Simulation summary

EuOsSi (P4/nmm) by r2SCAN => nearest neighbours (Os–Si) 2.41 Å, nearest neighbours (Eu–Os) 3.12 Å
UMoB4 (Pbam) by r2SCAN => nearest neighbours (B–B) 1.74 Å, nearest neighbours (Mo–B) 2.34 Å, nearest neighbours (U–B) 2.68 Å
K6Cl5F (C2/m) by r2SCAN+rVV10 => nearest neighbours (K–F) 2.82 Å, nearest neighbours (K–Cl) 3.03 Å
TiTa2Nb (P4/mmm) by r2SCAN => nearest neighbours (Ta–Nb) 2.85 Å, nearest neighbours (Ti–Ta) 2.85 Å
Ti2Fe2RhPtGa2 (P-4m2) by r2SCAN => nearest neighbours (Fe–Ga) 2.59 Å, nearest neighbours (Ti–Fe) 2.59 Å, nearest neighbours (Ti–Rh) 2.59 Å, nearest neighbours (Pt–Ga) 2.62 Å
La3Rh2Cu2Si4 (Immm) by r2SCAN => nearest neighbours (Rh–Si) 2.40 Å, nearest neighbours (Cu–Si) 2.45 Å, nearest neighbours (La–Cu) 3.19 Å, nearest neighbours (La–Rh) 3.20 Å
KAuNpTe3 (Cmcm) by r2SCAN+rVV10 => nearest neighbours (Au–Te) 2.73 Å, nearest neighbours (Np–Te) 3.06 Å, nearest neighbours (K–Te) 3.55 Å
ScSn (Pnma) by r2SCAN => nearest neighbours (Sc–Sn) 2.91 Å
RbHgPdF6 (C2) by r2SCAN => nearest neighbours (Pd–F) 1.96 Å, nearest neighbours (Hg–F) 2.22 Å, nearest neighbours (Rb–F) 2.79 Å
MgAg3Au2 (Cmmm) by r2SCAN => nearest neighbours (Mg–Au) 2.84 Å, nearest neighbours (Ag–Ag) 2.87 Å, nearest neighbours (Ag–Au) 2.88 Å
Rb3ZrSb2Te6 (C2/m) by r2SCAN+rVV10 => nearest neighbours (Zr–Te) 2.96 Å, nearest neighbours (Sb–Te) 3.09 Å, nearest neighbours (Rb–Te) 3.59 Å
Ba3Sb2S7 (C2/c) by r2SCAN+rVV10 => nearest neighbours (S–S) 2.08 Å, nearest neighbours (Sb–S) 2.39 Å, nearest neighbours (Ba–S) 3.15 Å
CuSe2O5 (P21/c) by r2SCAN+U => nearest neighbours (Se–O) 1.67 Å, nearest neighbours (Cu–O) 1.95 Å
Sc5Mg2Rh2Ag (P4/mbm) by r2SCAN => nearest neighbours (Sc–Rh) 2.60 Å, nearest neighbours (Sc–Ag) 2.96 Å, nearest neighbours (Mg–Rh) 3.06 Å
BaCo(AsO4)2 (R-3) by r2SCAN+U => nearest neighbours (As–O) 1.67 Å, nearest neighbours (Co–O) 1.86 Å, nearest neighbours (Ba–O) 2.87 Å
Ba3Fe2RuO9 (P-3m1) by r2SCAN+U => nearest neighbours (Ru–O) 1.93 Å, nearest neighbours (Fe–O) 1.94 Å, nearest neighbours (Ba–O) 2.84 Å
Sc2ZnIn2 (Amm2) by r2SCAN => nearest neighbours (Zn–In) 2.65 Å, nearest neighbours (Sc–Zn) 3.00 Å, nearest neighbours (Sc–In) 3.06 Å
K6YbI8 (Fm-3m) by r2SCAN+rVV10 => nearest neighbours (Yb–I) 3.15 Å, nearest neighbours (K–I) 3.48 Å
CsMgBiPo3 (P21/m) by r2SCAN+rVV10 => nearest neighbours (Mg–Po) 2.88 Å, nearest neighbours (Bi–Po) 3.05 Å, nearest neighbours (Cs–Po) 3.90 Å
C8H6Cl2O2 (P-1) by r2SCAN+rVV10 => nearest neighbours (C–H) 1.08 Å, nearest neighbours (C–O) 1.21 Å, nearest neighbours (C–C) 1.38 Å, nearest neighbours (C–Cl) 1.73 Å
RaMn2F6 (P-31m) by r2SCAN+U => nearest neighbours (Mn–F) 2.12 Å, nearest neighbours (Ra–F) 2.71 Å
Ti3AuO (Pm-3m) by r2SCAN => nearest neighbours (Ti–O) 2.06 Å, nearest neighbours (Ti–Au) 2.91 Å
La4GaGe2 (I-42d) by r2SCAN => nearest neighbours (La–Ge) 3.09 Å, nearest neighbours (La–Ga) 3.12 Å
LaTiTaIr2 (I-4m2) by r2SCAN => nearest neighbours (Ta–Ir) 2.57 Å, nearest neighbours (Ti–Ir) 2.57 Å, nearest neighbours (La–Ir) 3.39 Å